Within HSE06+D3(BJ), H<sub>2</sub>GaCl<sub>5</sub> (space group P1) (remark: doubtful) is found to have a harmonic average of the effective mass of holes over crystal directions of 2.438 m_e.
Within MACE-MPA-0 (machine-learned potential), Ta<sub>4</sub>NiIr<sub>7</sub> (space group C2/m) is found to have a G<sub>Hill</sub> of 142.2 GPa, a Young's modulus E in the Hill approximation of 371.9 GPa, a maximum zone-centre vibrational frequency of the computational cell of 192.9 cm-1, a ΔE<sub>mix</sub> vs. Cmmm TaIr<sub>2</sub> and Cmmm TaNi<sub>2</sub> of -13.12 meV/atom, a Poisson's ratio (Hill) of 0.308 and an aggregate compressional wave velocity V<sub>P</sub> of 5.139 km s⁻¹.